BaCaPb2O6 in P4/mmm by DFT (r2SCAN) (remark: doubtful) => D(E) averaged from about 0.2 eV below to about 0.2 eV above EF 0.043 states/eV per atom
Nb2W5 in C2/m by MACE-MPA-0 (machine-learned potential) => incompressibility 323 GPa